Simulation summary

We ran optB88-vdW on Rh<sub>2</sub>CuAl<sub>3</sub> (No. 123) and found that its calculated bandgap energy is 0.00 eV.
When Sn3SeTe2 (P-3m1) is calculated with r2SCAN, the lattice parameter a is 4.427 angstrom, the c lattice constant is 10.80 angstrom, the calculated density is 6.255 g/cm^3, the nearest-neighbor distance averaged over all atoms is 3.105 angstrom, the minimum first-shell distance around Se is 3.039 angstrom and the longest center-to-vertex distance in the Se coordination polyhedron is 3.039 angstrom.
We ran r2SCAN+SOC on BaZnCd<sub>6</sub> (No. 123) ((110)-plane biaxial strain: +2%, cell clamped out of plane) and found that its electronic DOS in a window of about ±0.2 eV centered on the Fermi energy is 0.467 states/eV per atom.
When CdSe (No. 160) is calculated with N12, the bulk modulus K is 48 GPa. As measured, CdSe (P63mc) has a bulk modulus of 55 GPa.